Calculated properties

Q: What does r2SCAN give for ScHfNi2 in Fm-3m?
A: The volume is 15.7 Å3/atom.

Task: estimate the r2SCAN result for Ru-99 Moessbauer spectrometry of Sc6Ni5Ru in Cmmm, No. 65.
Answer: ruthenium isomer shift referenced to metallic ruthenium 0.11 mm/s, Mössbauer quadrupole coupling of ruthenium -0.07 mm/s, Ru-site Vzz -0.92 ×10²¹ V/m² and electric field gradient asymmetry η at the ruthenium nucleus 0.07

Q: What does r2SCAN give for PtZn8 in I4/mmm, No. 139?
A: The ε2 at 3 eV excluding the intraband (Drude) term is 9.1 and the ε2 at 5 eV excluding the intraband (Drude) term is 5.5.

Task: estimate the r2SCAN result for Ni7Zn3 in C2/m, No. 12.
Answer: mean Ni Bader volume 11.3 Å^3 and mean Zn Bader volume 10.7 Å^3

Task: estimate the r2SCAN result for HfCo6P4 in P-6m2, No. 187.
Answer: N(EF) including spin-orbit coupling 0.31 per eV per atom and cohesive energy per atom with spin-orbit coupling (SOC) 4.95 eV per atom

Q: What does r²SCAN+rVV10 give for NiCo3Se8 in C2/m?
A: The net spin moment is 0.00 μ_B/atom.

Task: estimate the r²SCAN+rVV10 result for Eu(NO3)3 in P21/c.
Answer: first-neighbor distance r(N–O) 1.23 Å and first-neighbor distance r(Eu–O) 2.38 Å

Task: estimate the r²SCAN+U result for K2CoBr2F2 in C2/m.
Answer: F-site Vzz 7.06 ×10²¹ V/m² and electric field gradient asymmetry η at the fluorine nucleus 0.36

Q: What does r2SCAN give for Hf3Ir2Sn3 in P-62m, No. 189?
A: The Hf 5d partial density of states at the Fermi level per eV per Hf atom is 0.62, the Ir 5d partial density of states at the Fermi level per eV per Ir atom is 0.47, the Sn 5s partial density of states at the Fermi level per eV per Sn atom is 0.051 and the Sn 5p partial density of states at the Fermi level per eV per Sn atom is 0.23.

Q: What does r2SCAN give for Ag3Au in Pmmm?
A: The E_f is -0.05 eV per atom.

Q: What does r2SCAN give for HoNiGa2 in Cmcm, No. 63?
A: The hyperbolic bandwidth is 0.00 eV and the ⟨ε2^inter⟩ (800–2500 nm) is 26.

Task: estimate the r²SCAN+U result for Ba2NpI8 in C2/m, No. 12.
Answer: Ba-site Vzz -4.31 ×10²¹ V/m², electric field gradient asymmetry η at the barium nucleus 0.78, abs(CQ) for Ba 24.6 MHz and highest nuclear quadrupole resonance frequency of barium 13.5 MHz

Q: What does HSE06 give for Fe5(PO4)2(P2O7)2 in P21, No. 4?
A: The largest sphere-integrated Fe moment magnitude is 4.05 μB and the largest sphere-integrated O moment magnitude is 0.12 μB.

Q: What does r²SCAN+rVV10 give for Sr2CdAsP in Cmc21?
A: The volume is 27.6 Å3/atom.

Task: estimate the r2SCAN result for K2Tl2MnO6 in C2/m.
Answer: volume 15.4 Å3/atom

Q: What does r2SCAN give for BaGe4O9 in P321, No. 150?
A: The B0 is 99 GPa.